First-principles data

Calculations on the reaction InCH3(g) → InCH3* (adsorption of a growth species) on clean AlN(11-20) (1.07 nm² cell) with r²SCAN+rVV10 yield a shortest bond from the adsorbed In to the surface's N of 2.32 Å, a shortest bond from the adsorbed In to the surface's Al of 2.78 Å and a shortest bond from the adsorbed C to the surface's Al of 2.11 Å.